We ran PET-OMAD-S (machine-learned potential) on the (001) facet of ordered PtGe0.5Si0.5 (space group #14) (11.0 Å thick) and found that its surface formation energy is 1.5 J m⁻².
When barium zirconium oxide (BaZrO2) (space group #160) is calculated with MACE-MPA-0 (machine-learned potential), the E_f is -2.4 eV per atom.
When yttrium indium gallium oxide (YInGa2O6) (space group #146) is calculated with DFT-PBE, the lattice constant a is 5.406 angstrom and the unit cell dimension c is 14.24 angstrom.
We ran DFT-r2SCAN on Mo4S5Te2Se (space group #6) (remark: doubtful: it includes the strain energy of another functional's geometry) and found that its alloy formation enthalpy from the Pm parent compounds Mo4S5Se3 and Mo4S5Te3 is -7.503 meV per atom.
We ran rev-vdW-DF2 on a two-dimensional (2D) nanosheet of CdP2SnS6 (space group #148) (3L) and found that its electron affinity is 4.3 eV.
When intermetallic Pt2NiCd (space group #12) is calculated with PET-OMat-S (machine-learned potential), the GH is 49.92 GPa, the modulus of elasticity (Hill average) is 136.6 GPa, the VRH Poisson's ratio is 0.368, the vL (polycrystal) is 3.978 km/s, the vt (polycrystal) is 1.817 km/s and the ΘD (elastic) is 245.0 K.
When neutral interstitial hydrogen (H_i) in Nb2Cr2CN (space group #11) (24 atoms/cell) is calculated with BLYP, the average DOS within approximately ±0.4 eV of the Fermi level is 0.444 states/eV per atom.
When In2H2ClF3 (space group #69) is calculated with PET-MAD-S 1.6 (machine-learned potential), the GH is 29.22 GPa, the modulus of elasticity (Hill average) is 76.38 GPa and the largest normal-mode wavenumber at the simulation cell's Brillouin-zone center is 1746 cm⁻¹.
When the (10-10) facet of intermetallic Pd5Ni (space group #164) (7.2 Å thick) is calculated with DFT-PBE, the surface formation energy is 1.6 J m⁻².
We ran DFT-PBEsol on the (001) facet of rock-salt InN (7.0 Å thick) and found that its average DOS within approximately ±0.2 eV of the Fermi level is 0.128 states/eV per atom.
When lutetium boride (LuB6) (space group #221) is calculated with DFT-r2SCAN, the theoretical Eg is 0.0 eV.
When a neutral N vacancy in nitratine (NaNO3) (space group R-3c) (40-atom cell) is calculated with DFT-PBEsol, the total magnetization of the cell is 1 μB and the max. atomic spin moment ms is 0.334 μB.
We ran DFT-PBEsol on GeSb2Te4 (space group #166) and found that its E_f is 0.0 eV per atom. As measured, it has a formation enthalpy of -79.14 kJ/mol (layered tetradymite-like, 298 K, silver-saturated, extrapolated from 455-505 K, EMF of galvanic cells).
We ran DFT-r2SCAN on In substituting for Si in Sn3Si3N8 (space group P-6) (1 in 6) and found that its max. atomic spin moment ms is 0.180 μB.
When the (101) facet of ThCr2Si2-type BaZn2P2 (3.8 Å thick) is calculated with revPBE (remark: doubtful: it includes the strain energy of another functional's geometry), the surface formation energy is 0.5 J m⁻².
When the (110) facet of bismuth tantalum oxide (BiTaO4) (space group #141) (10.5 Å thick) is calculated with DFT-PBE (remark: doubtful: it includes the strain energy of another functional's geometry), the surface formation energy is 0.5 J m⁻².
When the (010) facet of orthorhombic PtSi (3.6 Å thick) is calculated with DFT-r2SCAN, the average DOS within approximately ±0.2 eV of the Fermi level is 0.575 states/eV per atom.
When indium gallium oxide (InGaO3) (space group #148) is calculated with SevenNet-l3i5 (machine-learned potential), the E_f is -1.7 eV per atom.
When epsilon-Ag3Sn is calculated with PBE+D3(BJ), the average DOS within approximately ±0.2 eV of the Fermi level is 0.277 states/eV per atom.
We ran PET-MAD-S 1.6 (machine-learned potential) on Hf6ZrTiC2N6 (space group #6) and found that its GH is 149.2 GPa, its modulus of elasticity (Hill average) is 365.2 GPa, its largest normal-mode wavenumber at the simulation cell's Brillouin-zone center is 644.0 cm⁻¹ and its alloy formation enthalpy from the R3m parent compounds Hf3ZrCN3 and Hf3TiCN3 is 5.310 meV per atom.
We ran PET-MAD-S 1.6 (machine-learned potential) on palladium indium arsenide (Pd2InAs) (space group #31) and found that its volume per atom is 18 Å^3/atom.
We ran DFT-PBE on the (10-10) facet of 2H-SiC (film thickness: 8.0 Å, termination: H) and found that its electron affinity is 2.1 eV.
We ran DFT (LDA) on the (010) facet of ordered Zr0.5Ti0.5Si2 (space group #38) (7.2 Å thick) and found that its average DOS within approximately ±0.2 eV of the Fermi level is 0.618 states/eV per atom.
We ran DFT-PBE on the (111) facet of α′-Ag3In (7.3 Å thick) and found that its work function is 4.3 eV.